Computed values

Task: estimate the r²SCAN+U+rVV10 result for rhombohedral CsV3Br12 (space group R3c, No. 161).
Answer: energy of formation -0.9 eV/atom

Q: What does DFT (r2SCAN) give for monoclinic Na3CeF7 (space group Cm, No. 8)?
A: The energy of formation is -3.5 eV/atom.

Task: estimate the DFT (r2SCAN) result for cubic ZrRh (space group Pm-3m, No. 221).
Answer: energy of formation -0.8 eV/atom

Q: What does r²SCAN+rVV10 give for TlC6OF5 (space group P-1)?
A: The energy of formation is -0.9 eV/atom.

Task: estimate the DFT (r2SCAN) result for orthorhombic SrAuGa3 (space group Cmcm, No. 63).
Answer: energy of formation -0.6 eV/atom

Q: What does DFT (r2SCAN) give for monoclinic PtCu2Au6 (space group C2/m, No. 12)?
A: The energy of formation is 0.0 eV/atom.

Task: estimate the r²SCAN+rVV10 result for orthorhombic germanium selenide (space group Cmcm, No. 63).
Answer: energy of formation -0.2 eV/atom
As measured, GeSe (Pnma) has a formation enthalpy of -50.3 kJ/mol, or -0.26066 eV/atom (298.15 K).

Q: What does r²SCAN+rVV10 give for orthorhombic La3BiTe2 (space group Immm, No. 71)?
A: The energy of formation is -1.7 eV/atom.

Task: estimate the DFT (r2SCAN) result for TiWMoCr (space group F-43m).
Answer: energy of formation 0.0 eV/atom

Task: estimate the r²SCAN+rVV10 result for orthorhombic CH7F5N4Zr (space group Pnma, No. 62).
Answer: energy of formation -1.5 eV/atom

Q: What does DFT (r2SCAN) give for monoclinic Ba2MgSn3 (space group Cm, No. 8)?
A: The energy of formation is -0.6 eV/atom.

Q: What does DFT (r2SCAN) give for monoclinic NaCrPuO6 (space group P21/c, No. 14)?
A: The energy of formation is -2.4 eV/atom.